{"compound": "PbSnO2", "system": "atomically thin sheet, +4% biaxial strain in its plane", "method": "WC", "ΔE vs. the undeformed cell [meV/atom]": 20.54, "average in-plane stress σ_2D (+ tensile, − compressive) [N/m]": 2.130}
{"compound": "CrVO3", "space_group": "R3c", "system": "+3% shear strain between [1-100] and [11-20]", "method": "PET-OMat-S (machine-learned potential)", "ΔE vs. the undeformed cell [meV/atom]": 2.290, "shear stress component [GPa]": 2.398}
{"compound": "ZnGeN2", "space_group": "P3m1", "system": "+0.75% biaxial strain in the (0001) plane", "method": "GGA-PBEsol", "ΔE vs. the undeformed cell [meV/atom]": 1.343, "average in-plane stress (σ_xx + σ_yy)/2 (tensile > 0) [GPa]": 2.579}
{"compound": "SnGeSi6", "space_group": "P-42m", "system": "+0.75% uniaxial strain along [110]", "method": "GFN1-xTB (tight binding)", "ΔE vs. the undeformed cell [meV/atom]": 0.407, "applied uniaxial stress (σ > 0 for tension) [GPa]": 0.762}
{"compound": "MnFe2Al", "space_group": "R-3m", "system": "+1% biaxial strain in the (11-20) plane", "method": "SevenNet-l3i5+D3(BJ) (machine-learned potential)", "ΔE vs. the undeformed cell [meV/atom]": 2.430, "average in-plane stress (σ_xx + σ_yy)/2 (tensile > 0) [GPa]": 3.435}
{"compound": "Ga2AlPAs2", "space_group": "P3m1", "system": "-1.5% biaxial strain in the (11-20) plane", "method": "GFN1-xTB (tight binding)", "ΔE vs. the undeformed cell [meV/atom]": 3.790, "average in-plane stress (σ_xx + σ_yy)/2 (tensile > 0) [GPa]": -1.859}
{"compound": "Ga3AlP3Sb", "space_group": "P3m1", "system": "-3% biaxial strain in the (10-10) plane", "method": "PET-OMAD-S+D3(BJ) (machine-learned potential)", "ΔE vs. the undeformed cell [meV/atom]": 16.67, "average in-plane stress (σ_xx + σ_yy)/2 (tensile > 0) [GPa]": -4.187}
{"compound": "Fe2CoPt3Ni2", "space_group": "Pmm2", "system": "+1.5% biaxial strain in the (001) plane", "method": "MACE-MPA-0 (machine-learned potential)", "ΔE vs. the undeformed cell [meV/atom]": 5.171, "average in-plane stress (σ_xx + σ_yy)/2 (tensile > 0) [GPa]": 4.083}
{"compound": "Ta3VO10", "space_group": "Pm", "system": "+2% biaxial strain in the (001) plane, other dimensions held", "method": "GGA-PBE", "ΔE vs. the undeformed cell [meV/atom]": 10.39, "average in-plane stress (σ_xx + σ_yy)/2 (tensile > 0) [GPa]": 6.010}
{"compound": "calcite-type strontium carbonate", "system": "+1.5% uniaxial strain along [1-100]", "method": "GGA-PBEsol", "ΔE vs. the undeformed cell [meV/atom]": 0.537, "applied uniaxial stress (σ > 0 for tension) [GPa]": 0.880}
{"compound": "A15 Ta3Au", "system": "+3% biaxial strain in the (110) plane, other dimensions held", "method": "GGA-PBEsol", "remark": "doubtful", "ΔE vs. the undeformed cell [meV/atom]": 43.20}
{"compound": "GaP", "space_group": "R-3m", "system": "+3.6% biaxial strain in the (0001) plane, other dimensions held", "method": "GGA-PBEsol", "ΔE vs. the undeformed cell [meV/atom]": 28.46, "average in-plane stress (σ_xx + σ_yy)/2 (tensile > 0) [GPa]": 5.904}
{"compound": "SiGe", "space_group": "P-6m2", "system": "-1.5% biaxial strain in the (10-10) plane, other dimensions held", "method": "MS2", "ΔE vs. the undeformed cell [meV/atom]": 6.898, "average in-plane stress (σ_xx + σ_yy)/2 (tensile > 0) [GPa]": -3.599}
{"compound": "NbVO5", "space_group": "Cm", "system": "+1.2% biaxial strain in the (010) plane", "method": "MACE-MPA-0 (machine-learned potential)", "ΔE vs. the undeformed cell [meV/atom]": 2.126, "average in-plane stress (σ_xx + σ_yy)/2 (tensile > 0) [GPa]": 1.997}
{"compound": "InScO3", "space_group": "P3m1", "system": "+2.4% biaxial strain in the (11-20) plane", "method": "MACE-MPA-0 (machine-learned potential)", "ΔE vs. the undeformed cell [meV/atom]": 7.926, "average in-plane stress (σ_xx + σ_yy)/2 (tensile > 0) [GPa]": 4.237}
{"compound": "SrCaRu2O6", "space_group": "I-42m", "system": "+2% biaxial strain in the (001) plane", "method": "SevenNet-l3i5 (machine-learned potential)", "ΔE vs. the undeformed cell [meV/atom]": 6.196, "average in-plane stress (σ_xx + σ_yy)/2 (tensile > 0) [GPa]": 4.028}